Calculated properties

VSn4S6Se4 (P3m1) | PBEsol+DMFT | maximum long-time d-shell magnetic moment in the paramagnetic phase 1.218 μ_B | largest instantaneous d-shell magnetic moment 2.037 μ_B | mass enhancement m*/m 2.139
InAuCoSb (Pmn2_1) | PBEsol+DMFT | maximum long-time d-shell magnetic moment in the paramagnetic phase 0.271 μ_B | largest instantaneous d-shell magnetic moment 1.430 μ_B | mass enhancement m*/m 1.414
Al2PtNiCo3Ti3 (Cm), -3.6% [010] uniaxial strain | PBEsol+DMFT | maximum long-time d-shell magnetic moment in the paramagnetic phase 0.597 μ_B | largest instantaneous d-shell magnetic moment 1.603 μ_B | mass enhancement m*/m 1.576
RhPbBaGe2 (I4mm) | PBEsol+DMFT | maximum long-time d-shell magnetic moment in the paramagnetic phase 0.044 μ_B | largest instantaneous d-shell magnetic moment 1.137 μ_B | mass enhancement m*/m 1.037